First-principles data

According to r²SCAN, Ti₄Mn₂InAl (space group P4̄m2, no. 115) has a site magnetic moment (max.) of 3.57 μ_B, a saturation magnetisation μ_0M_s of 0.00 T and a magnitude of the spin polarization at the Fermi level of 79 %.
According to r2SCAN+rVV10, Cu₂RuS₃ (space group I4/mmm, no. 139) (remark: the magnetic order is undecided) has a site magnetic moment (max.) of 0.14 μ_B, a saturation magnetisation μ_0M_s of 0.00 T, a magnitude of the spin polarization at the Fermi level of 0.00 % and an E(lowest non-FM order) − E(FM) of 0.0 meV per magnetic atom.
At the r2SCAN+rVV10 level, MnC₆S (space group Amm2, no. 38) shows a site magnetic moment (max.) of 4.27 μ_B, a saturation magnetisation μ_0M_s of 0.00 T, a magnitude of the spin polarization at the Fermi level of 0.00 % and an E(lowest non-FM order) − E(FM) of -67 meV per magnetic atom.
At the r2SCAN+U level, AgCrVO₄ (space group P2₁/m, no. 11) (remark: the magnetic order is undecided) shows a site magnetic moment (max.) of 2.36 μ_B, a saturation magnetisation μ_0M_s of 0.00 T, a magnitude of the spin polarization at the Fermi level of 0.00 % and an E(lowest non-FM order) − E(FM) of -4 meV per magnetic atom.
At the r²SCAN level, MoMnCo₂ (space group P3m1, no. 156) shows a site magnetic moment (max.) of 3.74 μ_B, a saturation magnetisation μ_0M_s of 0.00 T, a magnitude of the spin polarization at the Fermi level of 0.00 % and an E(lowest non-FM order) − E(FM) of -12 meV per magnetic atom.
At the r2SCAN+rVV10 level, CuSnOF₇ (space group C2/m, no. 12) shows a site magnetic moment (max.) of 1.12 μ_B, a saturation magnetisation μ_0M_s of 0.00 T, a magnitude of the spin polarization at the Fermi level of 0.00 % and an E(lowest non-FM order) − E(FM) of -16 meV per magnetic atom.
According to r2SCAN+rVV10, YCuNiS4 (space group P3m1) (remark: the magnetic order is undecided) has a site magnetic moment (max.) of 1.29 μ_B and a saturation magnetisation μ_0M_s of 0.00 T.
At the r²SCAN level, Ta₂Mn₃Al (space group R3̄m, no. 166) shows a site magnetic moment (max.) of 2.65 μ_B, a saturation magnetisation μ_0M_s of 0.00 T, a magnitude of the spin polarization at the Fermi level of 0.00 % and an E(lowest non-FM order) − E(FM) of -130 meV per magnetic atom.
At the r²SCAN level, Mn₂CoSi₃ (space group P6₃/mcm, no. 193) shows a site magnetic moment (max.) of 2.49 μ_B, a saturation magnetisation μ_0M_s of 0.00 T, a magnitude of the spin polarization at the Fermi level of 0.00 % and an E(lowest non-FM order) − E(FM) of -125 meV per magnetic atom.
At the r2SCAN+rVV10 level, NiTiB₆N₆F₆ (space group P3̄, no. 147) shows a site magnetic moment (max.) of 1.71 μ_B, a saturation magnetisation μ_0M_s of 0.00 T and an E(lowest non-FM order) − E(FM) of -28 meV per magnetic atom.
According to r²SCAN, NbMnSb (space group F4̄3m, no. 216) has a site magnetic moment (max.) of 2.16 μ_B, a saturation magnetisation μ_0M_s of 0.21 T and a magnitude of the spin polarization at the Fermi level of 100 %.
At the r2SCAN+U level, Cs4Cu5In2HfF24 (space group P-1) shows a site magnetic moment (max.) of 0.80 μ_B, a saturation magnetisation μ_0M_s of 0.02 T and an E(lowest non-FM order) − E(FM) of -19.9 meV per magnetic atom.
At the r²SCAN level, Y₃N (space group R3̄, no. 148) shows a site magnetic moment (max.) of 0.17 μ_B, a saturation magnetisation μ_0M_s of 0.00 T, a magnitude of the spin polarization at the Fermi level of 0.00 % and an E(lowest non-FM order) − E(FM) of -22 meV per magnetic atom.
At the r2SCAN+rVV10 level, NbTeF₂ (space group P2₁/m, no. 11) shows a site magnetic moment (max.) of 0.52 μ_B, a saturation magnetisation μ_0M_s of 0.00 T, a magnitude of the spin polarization at the Fermi level of 0.00 % and an E(lowest non-FM order) − E(FM) of -5 meV per magnetic atom.
According to r2SCAN+U, LiCuMg₃Ni₃O₈ (space group C2/m, no. 12) has a site magnetic moment (max.) of 1.68 μ_B, a saturation magnetisation μ_0M_s of 0.30 T, a magnitude of the spin polarization at the Fermi level of 46 % and an E(lowest non-FM order) − E(FM) of -65 meV per magnetic atom.
At the r2SCAN+rVV10 level, CuHfSnO5 (space group Cmc21) shows a site magnetic moment (max.) of 0.60 μ_B, a saturation magnetisation μ_0M_s of 0.00 T and an E(lowest non-FM order) − E(FM) of -25 meV per magnetic atom.